First-principles data

TaV3O8 (Amm2, no. 38), +1% axial strain along [010] at fixed cross-section | r²SCAN | magnetic moment per atom 0.33 Bohr magnetons per atom
Hf2Si2PI (P4mm, no. 99) | PBE (remark: doubtful) | density of electronic states g(E) within roughly 0.2 eV on either side of the Fermi level 0.197 states/eV per atom
Pd2Ge (P63/mmc, no. 194) | PBEsol | density of electronic states g(E) within roughly 0.2 eV on either side of the Fermi level 0.563 states/eV per atom
CuPt-ordered Ga2PAs (R3m), +0.75% biaxial strain in the (0001) plane | HSE06@PBE | computed energy band gap 1.39 eV; vs experimental value: unstrained GaP0.5As0.5 (alloy, F-43m): band gap = 2.05 eV
ZrNb3C2N2 (Pm) | PBEsol | volume 11.3 Å³/atom
Pb2BiTaO6 (P4/mmm, no. 123) | rSCAN | density of electronic states g(E) within roughly 0.2 eV on either side of the Fermi level 0.178 states/eV per atom
FeAsS (P21/c) | optB88-vdW (remark: doubtful) | hole effective mass (harmonic mean over directions) 1.403 mₑ
Cu2Cl3 (R-3c, no. 167) | revPBE (remark: doubtful: it includes the strain energy of another functional's geometry) | E_form -0.34 eV per atom